Task: estimate the harmonic transition-state theory on RPBE//rev-vdW-DF2 result for the COOH* fragmentation step giving CO* + OH* on an Mo(321) slab.
Answer: log10 of the forward rate constant in s⁻¹ at 200 °C 5.5, log10 of the forward rate constant in s⁻¹ at 300 °C 6.8, log10 of the forward rate constant in s⁻¹ at 400 °C 7.8 and log10 of the reverse rate coefficient in s⁻¹ per surface site at 300 °C, for unit coverages of the reacting species -7.9

Q: What does harmonic transition-state theory on rev-vdW-DF2 give for the reaction CH2NH* → CH2* + NH* on Al/Sc-terminated Al3Sc(111) (remark: this method missed its lab check on barriers)?
A: The log10 of the forward rate constant in s⁻¹ at 200 °C is 3.3, the log10 of the forward rate constant in s⁻¹ at 300 °C is 5.1, the log10 of the forward rate constant in s⁻¹ at 400 °C is 6.4, the log10 of the reverse rate coefficient in s⁻¹ per surface site at 300 °C, for unit coverages of the reacting species is -5.1 and the log10 γ at 300 °C, γ = reaction probability per gas-surface collision is 0.0.

Task: estimate the harmonic transition-state theory on rev-vdW-DF2 result for the CH2C(O)CHC(C)O* fragmentation step giving CH2C(CH)O* + CCO* on an Ru(10-11) slab (remark: this method missed its lab check on barriers).
Answer: log10 of the forward rate constant in s⁻¹ at 200 °C 3.1, log10 of the forward rate constant in s⁻¹ at 300 °C 5.1, log10 of the forward rate constant in s⁻¹ at 400 °C 6.5 and log10 of the reverse rate coefficient in s⁻¹ per surface site at 300 °C, for unit coverages of the reacting species 3.5

Q: What does harmonic transition-state theory on RPBE//rev-vdW-DF2 give for the CHCNCH* fragmentation step giving CHNC* + CH* on an Ir(111) slab?
A: The log10 of the forward rate constant in s⁻¹ at 200 °C is 0.7, the log10 of the forward rate constant in s⁻¹ at 300 °C is 2.8, the log10 of the forward rate constant in s⁻¹ at 400 °C is 4.4 and the log10 of the reverse rate coefficient in s⁻¹ per surface site at 300 °C, for unit coverages of the reacting species is 2.2.

Q: What does harmonic transition-state theory on optB88-vdW//rev-vdW-DF2 give for the reaction Ti(C2H5)Cl3* + H* → TiCl3* + C2H6* on Al-terminated Al3Ti(110) (remark: the same calculation in rev-vdW-DF2 missed its lab check on barriers)?
A: The log10 of the forward rate constant in s⁻¹ at 200 °C, per site at unit coverages is 4.8, the log10 of the forward rate constant in s⁻¹ at 300 °C, per site at unit coverages is 6.4, the log10 of the forward rate constant in s⁻¹ at 400 °C, per site at unit coverages is 7.5 and the log10 of the reverse rate coefficient in s⁻¹ per surface site at 300 °C, for unit coverages of the reacting species is 2.3.

Task: estimate the harmonic transition-state theory on r²SCAN+rVV10//rev-vdW-DF2 result for *CHCHCHCHCHC → *CCHCHCHCHC + *H over Rh(111) (remark: the same calculation in rev-vdW-DF2 missed its lab check on barriers; the slab's lower magnetic state isn't used).
Answer: log10 of the forward rate constant in s⁻¹ at 200 °C 10.4, log10 of the forward rate constant in s⁻¹ at 300 °C 10.9, log10 of the forward rate constant in s⁻¹ at 400 °C 11.3 and log10 of the reverse rate coefficient in s⁻¹ per surface site at 300 °C, for unit coverages of the reacting species 8.0

Q: What does harmonic transition-state theory on optB88-vdW//rev-vdW-DF2 give for MoO2Cl(a) → MoO2(a) + Cl(a) on the Si-terminated (112) face of the tetragonal polymorph of MoSi2 (remark: the same calculation in rev-vdW-DF2 missed its lab check on barriers; the surface itself rearranges)?
A: The log10 of the forward rate constant in s⁻¹ at 200 °C is 8.6, the log10 of the forward rate constant in s⁻¹ at 300 °C is 9.2, the log10 of the forward rate constant in s⁻¹ at 400 °C is 9.7 and the log10 of the reverse rate coefficient in s⁻¹ per surface site at 300 °C, for unit coverages of the reacting species is 6.8.

Q: What does harmonic transition-state theory on RPBE//rev-vdW-DF2 give for the CH3C(O)NC* fragmentation step giving CH3* + CNCO* on an Co(0001) slab?
A: The log10 of the forward rate constant in s⁻¹ at 200 °C is -11.4, the log10 of the forward rate constant in s⁻¹ at 300 °C is -7.3, the log10 of the forward rate constant in s⁻¹ at 400 °C is -4.3 and the log10 of the reverse rate coefficient in s⁻¹ per surface site at 300 °C, for unit coverages of the reacting species is -3.1.